Computed values

compound, symmetry, case, experimental value, functional, remark, result
orthorhombic titanium vanadium silicide (TiVSi₄), Amm2, "(010) facet, t_film = 5.2 Å", -, DFT (PBE), -, WF 4.50 eV
rhombohedral barium niobium vanadium oxide (BaNb₂V₂O₁₁), R-3m, "neutral vacancy on the vanadium sublattice, cell size N_atoms = 32", -, DFT (PBE), "doubtful: the moment doesn't fit the electron count, so bands are partly filled on this k-mesh", total spin magnetic moment of the cell 4.705 μ_B; max. atomic spin moment m_s 1.272 μ_B
orthorhombic ordered Zr₀.₅Ti₀.₅Si (100), Pmn2₁, t_film = 7.4 Å, -, DFT-LDA, doubtful: it includes the strain energy of another functional's geometry, specific surface energy 2.18 J/m^2
VC, P-6m2, "(11-20) surface, 9.8 Å film", "bulk VC (NaCl type, Fm-3m): band gap = 0 eV (a metal, no gap)", r2SCAN meta-GGA, -, computed energy gap 0.00 eV